Relaxed structures from a DFT study of Ga on Si's site at the C core of the 30° Shockley partial in SiC (F-43m)

They can include metastable forms and reference structures, such as a clean host or a free molecule. Learned potentials proposed many of the starting structures, and made any amorphous part.

The defect in the dipole's cell (C288GaSi287, charge +1), relaxed in r2SCAN:
576
Lattice="16.4965 -15.1155 0.7512 15.6266 15.1155 -0.6638 0 0 12.3218" pbc="T T T"
C 9.606 7.232 -0.275
Si 20.334 5.353 -0.159
C 20.321 7.224 -0.169
Si 11.401 7.852 -0.196
Si 22.091 7.861 -0.227
C 11.419 9.756 -0.18
Si 13.259 2.817 -0.095
Si 18.608 2.833 -0.068
C 13.221 4.709 -0.145
C 18.572 4.713 -0.118
Si 14.998 5.334 -0.121
C 14.985 7.224 -0.135
Si 16.764 7.85 -0.128
C 16.768 9.736 -0.107
Si 13.218 10.37 -0.117
Si 18.547 10.362 -0.123
C 18.564 12.245 -0.071
C 13.259 12.267 -0.054
Si 11.651 0.286 0.045
Si 16.934 0.311 0.039
C 16.854 2.196 -0.048
Si 15.066 12.897 -0.029
Si 9.997 -2.254 0.245
Si 20.624 -2.197 0.196
C 10.006 -0.412 0.19
C 22.518 -5.335 0.323
C 24.316 -2.766 0.347
Si 8.255 -4.813 0.371
Si 24.311 -4.698 0.394
C 8.276 -3.002 0.376
C 6.463 -5.398 0.454
Si 4.707 -2.233 0.549
Si 26.143 -2.183 0.637
C 4.708 -0.338 0.678
Si 3.035 0.32 0.749
C 31.667 -0.321 0.828
C 26.282 -0.279 0.913
Si 29.922 0.324 0.878
C 3.23 2.211 0.911
Si 5.061 2.815 0.971
Si 26.523 2.911 1.135
C 5.096 4.712 1.057
C 26.545 4.77 1.166
Si 6.903 5.317 1.186
Si 8.706 7.864 1.24
C 7.349 -0.514 1.293
C 8.78 2.138 1.3
C 24.748 2.352 1.262
C 10.522 4.698 1.323
Si 22.989 5.398 1.295
C 22.985 7.254 1.297
Si 10.556 2.797 1.372
Si 21.257 2.857 1.422
C 15.903 4.71 1.429
C 21.234 4.731 1.374
Si 12.308 5.328 1.376
Si 17.672 5.341 1.421
C 12.301 7.226 1.359
C 17.656 7.223 1.409
Si 14.089 7.849 1.401
Si 19.43 7.853 1.382
C 14.102 9.743 1.423
C 19.428 9.729 1.4
Si 15.891 10.368 1.442
C 23.087 -0.309 1.53
C 14.181 2.194 1.473
C 19.513 2.205 1.48
Si 15.945 2.824 1.478
C 15.927 12.26 1.501
Si 17.719 12.894 1.494
C 12.544 -0.328 1.625
C 17.847 -0.32 1.597
Si 9 0.25 1.564
Si 14.284 0.307 1.589
Si 19.589 0.322 1.576
Si 24.719 0.535 1.588
C 14.396 -12.901 1.68
Si 16.189 -12.27 1.664
C 16.23 -10.382 1.726
Si 18.021 -9.756 1.739
Si 16.22 -4.72 1.74
C 16.176 -2.835 1.691
Si 12.611 -2.21 1.709
Si 17.939 -2.206 1.692
Si 12.695 -9.729 1.775
C 12.693 -7.857 1.794
C 18.032 -7.865 1.764
Si 14.468 -7.228 1.764
Si 19.821 -7.243 1.801
C 14.449 -5.348 1.752
C 19.811 -5.348 1.784
Si 10.893 -4.738 1.821
Si 21.595 -4.719 1.834
C 10.865 -2.873 1.792
C 21.557 -2.824 1.775
Si 23.33 -2.17 1.804
C 23.413 -7.882 1.92
Si 9.137 -7.243 1.898
C 9.127 -5.385 1.913
Si 7.36 -2.308 1.857
C 25.218 -5.331 1.966
Si 5.576 -4.764 2.01
C 5.586 -2.898 2.041
Si 27.024 -4.731 2.102
Si 5.789 0.265 2.127
C 27.061 -2.828 2.169
Si 28.884 -2.218 2.247
C 2.173 -0.327 2.278
Si 0.437 0.317 2.318
C 29.023 -0.32 2.393
Si 27.303 0.336 2.478
C 5.982 2.15 2.505
C 27.378 2.23 2.634
Si 25.664 5.396 2.731
Si 7.817 2.734 2.765
Si 23.886 2.961 2.833
C 7.81 4.661 2.761
C 23.879 4.803 2.82
Si 9.604 5.311 2.835
C 9.606 7.226 2.805
C 13.217 4.706 2.936
Si 20.337 5.357 2.921
C 14.985 7.224 2.946
C 20.324 7.231 2.912
Si 11.401 7.847 2.885
Si 22.094 7.872 2.855
C 11.418 9.75 2.902
C 11.481 2.179 2.96
C 16.859 2.198 3.033
C 22.166 2.229 2.959
Si 13.26 2.814 2.989
Si 18.613 2.835 3.012
C 18.575 4.716 2.963
Si 14.997 5.334 2.959
Si 16.766 7.852 2.952
C 16.774 9.741 2.973
Si 13.216 10.367 2.965
Si 18.557 10.368 2.957
C 13.257 12.263 3.031
C 18.595 12.258 3.007
C 15.205 -0.321 3.137
C 20.495 -0.31 3.144
Si 11.583 0.294 3.128
Si 16.949 0.313 3.124
Si 22.219 0.342 3.073
Si 15.06 12.896 3.055
C 17.054 -12.904 3.193
Si 13.536 -12.258 3.242
Si 18.857 -12.275 3.209
C 13.52 -2.843 3.248
Si 15.275 -2.206 3.221
C 9.79 -0.349 3.22
C 13.569 -10.375 3.297
C 18.904 -10.383 3.281
Si 20.704 -9.767 3.336
Si 15.352 -9.746 3.276
C 15.357 -7.861 3.299
Si 11.808 -7.233 3.35
Si 17.139 -7.234 3.3
C 11.793 -5.365 3.344
C 17.123 -5.347 3.289
Si 13.556 -4.722 3.295
Si 18.902 -4.722 3.307
C 18.859 -2.832 3.256
Si 9.948 -2.222 3.316
Si 20.627 -2.199 3.276
C 10.035 -7.865 3.411
C 20.721 -7.865 3.355
Si 22.515 -7.244 3.431
C 22.521 -5.328 3.401
C 24.33 -2.747 3.418
C 6.457 -5.377 3.537
Si 8.222 -4.735 3.457
Si 24.316 -4.688 3.469
C 8.183 -2.828 3.464
Si 4.767 -2.244 3.626
Si 26.179 -2.194 3.711
C 4.933 -0.351 3.725
Si 3.141 0.302 3.808
C 31.653 -0.324 3.92
C 26.424 -0.316 4.011
Si 29.919 0.322 3.965
Si 24.784 0.533 3.971
C 3.255 2.198 3.985
Si 5.075 2.805 4.045
C 5.102 4.708 4.129
Si 26.547 2.916 4.21
C 26.555 4.774 4.247
C 24.789 2.346 4.346
Si 6.907 5.31 4.261
Si 8.706 7.863 4.318
C 8.749 2.124 4.406
C 10.516 4.69 4.407
Si 22.992 5.399 4.377
C 12.3 7.222 4.44
C 22.986 7.256 4.38
Si 10.549 2.788 4.464
Si 21.262 2.86 4.495
C 15.904 4.711 4.509
C 21.237 4.734 4.455
Si 12.307 5.324 4.459
Si 17.673 5.342 4.501
C 17.657 7.223 4.489
Si 14.089 7.847 4.482
Si 19.43 7.853 4.463
C 14.103 9.742 4.504
C 19.427 9.729 4.484
Si 15.892 10.368 4.522
C 23.217 -0.268 4.646
Si 14.287 0.307 4.647
C 14.185 2.194 4.551
C 19.519 2.207 4.561
Si 15.949 2.826 4.557
C 15.931 12.26 4.578
Si 17.723 12.896 4.567
Si 16.186 -12.267 4.745
C 12.541 -0.331 4.664
C 17.858 -0.317 4.687
Si 19.6 0.325 4.662
C 14.396 -12.9 4.761
C 16.23 -10.379 4.807
Si 18.02 -9.751 4.82
C 18.033 -7.86 4.845
Si 14.472 -7.227 4.846
C 14.453 -5.348 4.836
Si 16.224 -4.718 4.822
C 10.863 -2.863 4.837
C 16.182 -2.834 4.776
Si 12.614 -2.213 4.774
Si 17.946 -2.204 4.775
Si 8.932 0.255 4.813
Si 12.703 -9.727 4.856
C 12.698 -7.857 4.878
Si 19.822 -7.237 4.881
C 19.817 -5.34 4.864
Si 10.894 -4.737 4.884
Si 21.603 -4.71 4.912
C 21.579 -2.807 4.852
Si 23.363 -2.154 4.885
C 23.414 -7.887 4.996
Si 9.139 -7.243 4.959
C 9.13 -5.385 4.959
C 25.217 -5.331 5.044
Si 5.575 -4.767 5.104
Si 7.34 -2.297 5.108
Si 27.025 -4.74 5.184
C 5.576 -2.903 5.153
C 27.064 -2.84 5.257
Si 28.885 -2.217 5.333
C 2.195 -0.324 5.324
Si 0.449 0.316 5.378
Si 5.719 0.288 5.372
C 29.023 -0.319 5.494
Si 27.302 0.345 5.539
C 5.954 2.177 5.601
C 7.34 -0.491 5.68
C 27.391 2.231 5.714
C 7.805 4.673 5.841
Si 25.666 5.401 5.806
Si 7.802 2.752 5.867
Si 23.893 2.93 5.884
C 23.889 4.78 5.899
Si 9.603 5.315 5.918
C 9.606 7.229 5.885
Si 22.093 7.863 5.938
C 11.501 2.184 6.039
C 22.17 2.24 6.037
C 13.223 4.711 6.017
C 18.574 4.716 6.043
Si 15 5.337 6.04
Si 20.336 5.355 6.001
C 14.985 7.225 6.027
C 20.323 7.227 5.993
Si 11.402 7.847 5.968
Si 16.765 7.852 6.033
C 11.42 9.75 5.985
Si 13.219 10.367 6.047
Si 18.549 10.364 6.039
Si 22.262 0.374 6.13
C 16.858 2.198 6.113
Si 13.269 2.822 6.069
Si 18.612 2.835 6.092
C 16.77 9.738 6.055
C 18.568 12.248 6.089
C 13.262 12.263 6.114
Si 15.068 12.896 6.137
C 15.191 -0.319 6.213
C 20.539 -0.304 6.225
Si 11.671 0.296 6.195
Si 16.943 0.313 6.203
C 17.059 -12.904 6.269
Si 13.545 -12.256 6.323
Si 18.863 -12.277 6.284
C 13.511 -2.838 6.326
C 18.871 -2.827 6.337
Si 15.27 -2.204 6.3
C 9.978 -0.365 6.252
C 13.573 -10.374 6.379
C 18.906 -10.384 6.355
Si 20.706 -9.77 6.413
Si 15.355 -9.744 6.358
C 15.36 -7.86 6.381
C 20.722 -7.867 6.433
Si 11.805 -7.227 6.427
Si 17.141 -7.232 6.382
C 11.784 -5.357 6.42
C 17.128 -5.344 6.37
Si 13.552 -4.719 6.374
Si 18.907 -4.719 6.388
Si 9.995 -2.251 6.39
Si 20.643 -2.196 6.354
C 10.028 -7.852 6.491
Si 22.515 -7.246 6.508
C 22.52 -5.331 6.48
Si 8.257 -4.811 6.532
Si 24.313 -4.697 6.549
C 8.277 -2.994 6.528
C 24.324 -2.759 6.503
C 6.466 -5.394 6.617
Si 4.71 -2.232 6.713
Si 26.156 -2.21 6.777
C 4.736 -0.338 6.826
Si 3.051 0.318 6.906
C 26.325 -0.302 7.024
C 31.675 -0.322 7.002
Si 29.931 0.322 7.042
C 3.234 2.211 7.071
Si 5.062 2.818 7.135
C 5.097 4.716 7.215
Si 26.558 2.913 7.276
C 26.55 4.767 7.322
Si 6.904 5.323 7.343
C 7.373 -0.498 7.417
Si 24.768 0.518 7.358
C 24.782 2.311 7.422
Si 8.706 7.865 7.399
C 8.784 2.147 7.464
Si 10.563 2.804 7.54
C 10.525 4.703 7.484
C 21.237 4.733 7.535
Si 12.311 5.331 7.54
Si 22.994 5.39 7.454
C 12.303 7.227 7.522
C 22.988 7.249 7.462
Si 19.431 7.855 7.543
C 14.184 2.196 7.634
C 19.519 2.206 7.639
Si 15.947 2.827 7.639
Si 21.258 2.862 7.576
C 15.904 4.712 7.589
Si 17.673 5.343 7.582
C 17.658 7.225 7.569
Si 14.091 7.85 7.563
C 14.103 9.743 7.587
C 19.431 9.732 7.561
Si 15.893 10.368 7.605
Si 9.02 0.26 7.718
Si 14.286 0.309 7.741
Si 19.608 0.326 7.739
C 15.93 12.26 7.664
Si 17.723 12.895 7.657
C 14.401 -12.901 7.844
Si 16.193 -12.269 7.827
C 12.546 -0.326 7.766
C 17.862 -0.316 7.76
C 23.211 -0.282 7.771
C 16.233 -10.38 7.888
Si 18.023 -9.754 7.901
Si 12.702 -9.728 7.934
C 18.035 -7.862 7.925
Si 14.471 -7.227 7.925
C 14.451 -5.347 7.914
C 19.817 -5.342 7.945
Si 16.223 -4.717 7.901
C 10.866 -2.868 7.933
C 16.182 -2.832 7.853
C 21.578 -2.812 7.937
Si 12.612 -2.209 7.864
Si 17.947 -2.203 7.853
C 12.695 -7.856 7.956
Si 19.823 -7.24 7.962
Si 10.894 -4.735 7.973
Si 21.602 -4.716 7.994
Si 7.365 -2.295 8.011
Si 23.363 -2.187 7.982
C 23.412 -7.879 8.074
Si 9.138 -7.24 8.059
C 9.127 -5.38 8.074
C 25.216 -5.33 8.125
Si 5.579 -4.759 8.173
C 5.591 -2.892 8.2
Si 27.022 -4.736 8.263
C 27.053 -2.826 8.33
Si 5.809 0.278 8.281
Si 28.877 -2.22 8.409
C 2.186 -0.326 8.439
Si 0.445 0.316 8.482
C 28.991 -0.317 8.555
Si 27.278 0.365 8.623
C 5.989 2.16 8.661
C 27.379 2.239 8.795
Si 7.827 2.766 8.934
C 7.807 4.688 8.907
Si 25.668 5.39 8.888
Si 23.872 2.925 8.988
C 23.891 4.769 8.977
Si 9.605 5.321 8.997
C 9.608 7.234 8.965
Si 11.402 7.853 9.048
Si 22.095 7.873 9.015
C 11.485 2.186 9.12
C 22.158 2.233 9.121
C 13.22 4.709 9.098
C 18.574 4.717 9.122
Si 14.998 5.335 9.121
Si 20.336 5.358 9.081
C 14.987 7.225 9.107
C 20.324 7.232 9.072
Si 16.767 7.853 9.113
C 16.776 9.741 9.135
C 11.416 9.758 9.065
Si 13.216 10.37 9.126
Si 18.559 10.369 9.119
C 16.857 2.198 9.191
Si 13.259 2.817 9.151
Si 18.61 2.836 9.171
C 13.252 12.267 9.192
C 18.598 12.258 9.168
Si 15.057 12.896 9.216
C 9.853 -0.367 9.276
C 15.197 -0.32 9.292
C 20.522 -0.309 9.307
Si 11.587 0.295 9.274
Si 16.944 0.313 9.28
Si 22.236 0.37 9.251
C 17.057 -12.904 9.356
Si 13.544 -12.253 9.403
Si 18.861 -12.277 9.371
C 18.905 -10.384 9.442
Si 15.354 -9.744 9.438
C 13.516 -2.841 9.406
C 18.865 -2.829 9.417
Si 15.272 -2.205 9.38
Si 20.636 -2.201 9.439
C 13.569 -10.373 9.459
Si 20.705 -9.768 9.498
C 15.357 -7.859 9.461
C 20.72 -7.866 9.516
Si 11.806 -7.231 9.509
Si 17.14 -7.233 9.462
C 11.789 -5.361 9.501
C 17.125 -5.345 9.45
Si 13.554 -4.72 9.454
Si 18.904 -4.721 9.469
Si 9.951 -2.204 9.462
C 10.034 -7.87 9.569
Si 22.514 -7.247 9.591
C 22.518 -5.333 9.563
Si 8.22 -4.72 9.619
Si 24.311 -4.703 9.634
C 8.181 -2.808 9.625
C 24.318 -2.767 9.59
C 6.458 -5.375 9.696
Si 4.773 -2.244 9.79
Si 26.147 -2.21 9.863
C 4.95 -0.351 9.883
Si 3.153 0.301 9.969
C 26.294 -0.296 10.101
C 31.639 -0.322 10.078
Si 29.9 0.326 10.125
C 3.259 2.197 10.145
Si 5.079 2.804 10.207
C 5.104 4.708 10.289
Si 26.549 2.914 10.371
C 26.547 4.767 10.408
Si 6.909 5.316 10.421
Si 24.75 0.52 10.523
C 8.736 2.237 10.525
C 24.772 2.313 10.515
Si 22.99 5.392 10.535
C 22.986 7.25 10.534
Si 8.707 7.865 10.481
Si 10.529 2.8 10.616
C 10.525 4.707 10.566
C 21.233 4.732 10.613
Si 12.307 5.331 10.62
C 12.303 7.23 10.601
C 17.655 7.221 10.65
Si 14.09 7.85 10.642
Si 19.427 7.85 10.624
C 19.424 9.723 10.645
C 14.182 2.194 10.711
C 19.51 2.205 10.718
Si 15.945 2.824 10.718
Si 21.249 2.861 10.666
C 15.903 4.71 10.67
Si 17.671 5.34 10.662
C 14.104 9.744 10.664
Si 15.893 10.369 10.682
C 15.931 12.26 10.737
Si 17.724 12.895 10.727
C 12.532 -0.329 10.826
C 17.846 -0.319 10.837
C 23.182 -0.287 10.844
Si 14.276 0.307 10.808
Si 19.587 0.323 10.822
C 14.39 -12.9 10.925
Si 16.186 -12.268 10.907
C 16.176 -2.834 10.935
Si 12.605 -2.209 10.934
Si 17.94 -2.205 10.934
C 16.228 -10.38 10.969
Si 18.02 -9.752 10.982
Si 12.699 -9.728 11.018
C 12.692 -7.857 11.038
C 18.032 -7.861 11.006
Si 14.468 -7.228 11.007
Si 19.822 -7.241 11.043
C 14.448 -5.347 10.996
C 19.814 -5.344 11.026
Si 10.889 -4.729 11.043
Si 16.22 -4.719 10.983
C 10.856 -2.858 10.994
C 21.571 -2.814 11.02
Ga 8.897 0.252 10.952
Si 9.137 -7.243 11.118
C 9.127 -5.384 11.117
Si 21.599 -4.718 11.078
Si 23.354 -2.185 11.069
C 23.414 -7.882 11.157
C 25.216 -5.331 11.208
Si 5.57 -4.771 11.263
Si 27.019 -4.729 11.346
C 5.569 -2.917 11.312
Si 7.328 -2.285 11.292
C 27.046 -2.816 11.416
Si 28.87 -2.216 11.492
C 2.192 -0.324 11.479
Si 0.446 0.316 11.533
C 28.973 -0.314 11.642
Si 5.713 0.284 11.553
Si 27.25 0.366 11.751
C 5.949 2.177 11.763
C 7.263 -0.538 11.939
C 27.371 2.24 11.883
Si 7.802 2.759 12.003
C 7.8 4.685 12.009
Si 25.658 5.398 11.973
Si 23.864 2.932 12.086
C 23.879 4.782 12.054
Si 9.601 5.317 12.076
C 11.49 2.18 12.196
C 22.148 2.227 12.197
Si 22.214 0.351 12.332
C 17.058 -12.905 12.429
Si 18.863 -12.278 12.444
C 15.181 -0.321 12.375
C 20.49 -0.308 12.371
Si 13.536 -12.255 12.488
C 13.567 -10.374 12.541
C 18.906 -10.385 12.516
Si 15.352 -9.746 12.519
C 15.356 -7.861 12.541
Si 17.138 -7.235 12.543
C 17.123 -5.348 12.53
Si 13.547 -4.717 12.535
Si 18.901 -4.723 12.549
C 13.504 -2.837 12.488
C 18.857 -2.833 12.496
Si 15.263 -2.205 12.461
Si 20.707 -9.773 12.574
C 20.721 -7.87 12.595
Si 11.8 -7.226 12.59
C 11.779 -5.353 12.582
C 10.024 -7.854 12.65
Si 22.515 -7.249 12.673
